Computed values

| Crystal | Symmetry | Theory | Result |
|---|---|---|---|
| Zn<sub>3</sub>Pt<sub>2</sub>Sr | P6/mmm, hexagonal | DFT (PBEsol) | ρ<sub>ph</sub>(300 K) along the most conductive axis 6.06 μΩ-cm; electrical resistivity anisotropy ratio (max/min) 2.97; 300 K nanowire resistivity for a square cross section 8 nm on a side 12.3 μΩ-cm |
| Ta5As4 | I4/m | DFT (r2SCAN) | ρ<sub>ph</sub>(300 K) along the most conductive axis 29.04 μΩ-cm; electrical resistivity anisotropy ratio (max/min) 2.41; r2SCAN electron-phonon resistivity at 77 K in the Ziman approximation 7.32 μΩ-cm; phonon-limited (1/ρ)(dρ/dT) at T = 300 K from r2SCAN 0.363 % per K; Drude momentum relaxation time at T = 300 K calculated with r²SCAN 15.0 fs; r2SCAN plasma frequency 2.62 eV |
| Be<sub>2</sub>NiCo | Fm-3m, cubic | DFT (PBEsol) | ρ<sub>ph</sub>(300 K) along the most conductive axis 3.72 μΩ-cm; electrical resistivity anisotropy ratio (max/min) 1.00; 300 K nanowire resistivity for a square cross section 8 nm on a side 14.2 μΩ-cm |
| Ag<sub>7</sub>Mg | P-6m2, hexagonal | DFT (PBEsol) | ρ<sub>ph</sub>(300 K) along the most conductive axis 2.71 μΩ-cm; electrical resistivity anisotropy ratio (max/min) 1.17 |